Calculated properties

PET-MAD-S 1.6 (machine-learned potential) run on Cd3PdGa3Sn2 in P-62m finished: VRH shear modulus G = 4.06 GPa, Young's modulus (Voigt–Reuss–Hill average) = 11.91 GPa, elastic modulus C11 = 63.06 GPa, elastic modulus C12 = 61.94 GPa, elastic modulus C13 = 54.18 GPa, elastic modulus C33 = 78.63 GPa
r²SCAN-L run on Sr₃In₃Ge₂TaO₁₄ in P321 (remark: doubtful) finished: harmonic mean of the directional hole effective masses = 4.557 mₑ
PBEsol+D3 run on CTe₂ (carbon ditelluride) in P4₂/mnm finished: computed direct gap Eg,dir = 1.489 eV
DFT-PBEsol run on RuPd₃ in Pm3̄m finished: polycrystalline Poisson's ratio ν (Hill average) = 0.317, longitudinal acoustic velocity (polycrystalline average) = 5.487 km/s, transverse sound velocity vt of the polycrystalline aggregate = 2.839 km/s, Debye temperature from elastic wave velocities = 390.7 K
DFT-r2SCAN run on Ca₅Au₄Mg in P4/mmm, ε_[001] = +2.4%, uniaxial finished: V/N = 25.2 Å3/atom
DFT-r2SCAN run on Si₂PN₃ in P2₁, in the Ge₂PN₃ lattice finished: harmonic mean of the directional hole effective masses = 0.750 mₑ, median optical transition energy E_med = 5.899 eV
optPBE-vdW run on Mo₃MnIr₄ in Cmmm, in the V₃MnIr₄ lattice finished: total magnetic moment per atom = 0.24 μB per atom
vdW-DF-cx run on ZrMoS₂Te₂ in P6̄m2, in the TiMoS₂Te₂ lattice finished: mean density of states in a window of roughly ±0.2 eV centred on EF = 0.621 states/eV per atom
PET-OMat-S+D3(BJ) (machine-learned potential) run on Li₂ZnSiTe₄ in I4̄ (remark: without LO-TO splitting) finished: highest Γ-point phonon frequency = 368 cm⁻¹
DFT-r2SCAN run on Bi₂TeO₆ in Aea2, (001)-plane biaxial strain: +0.75% finished: longest O bond length in the first coordination shell = 2.418 Å, strain perpendicular to the (001) plane = -0.381 %
revTPSS run on VSnPtS₆ in P3m1 (remark: doubtful: it includes the strain energy of another functional's geometry) finished: heat of formation = -0.49 eV per atom
DFT-r2SCAN run on AuCu₂GaS₄ in I4̄2m, +2% biaxial strain parallel to (001), zero out-of-plane strain finished: average nearest-neighbor distance ⟨dNN⟩ = 2.328 Å, min. Ga–1NN distance = 2.309 Å, longest Ga bond length in the first coordination shell = 2.309 Å
HSE03 run on Ag8InSn2 in C2/m finished: computed band gap Eg = 0.00 eV
DFT-r2SCAN run on Li₃Cu₃P₂S₈ in P1 (remark: doubtful: two programs disagree under PBEsol) finished: conduction-band effective mass = 1.18 mₑ
DFT-HSE06 run on Al₄SiO₄ in Cmc2₁ finished: mass per unit volume = 2.378 g/cc, average nearest-neighbor distance ⟨dNN⟩ = 1.857 Å, a-axis length = 6.192 Å, b-axis lattice constant = 9.047 Å, unit-cell edge length c = 9.971 Å, average distance from the Si site to its 4 nearest neighbors = 2.343 Å
WC run on Y₃LuSc₂O₉ in P3m1 finished: computed direct gap Eg,dir = 3.722 eV